Simulation summary

* PtSSe (space group R3m, No. 160), R3m atomic arrangement with 50% mixed pairs: GFN1-xTB (tight binding) (remark: doubtful: it includes the strain energy of another functional's geometry) configurational energy relative to the ordered R-3m structure containing 25% unlike pairs -15.09 meV/atom
* Pb2STe (space group R-3m, No. 166), R-3m atomic arrangement with 38% mixed pairs: DFT-r2SCAN configurational energy relative to the ordered R-3m structure containing 25% unlike pairs -0.288 meV/atom
* SnGeSeTe (space group R-3m, No. 166), R-3m atomic arrangement with 38% mixed pairs: DFT-r2SCAN configurational energy relative to the ordered R-3m structure containing 25% unlike pairs 0.019 meV/atom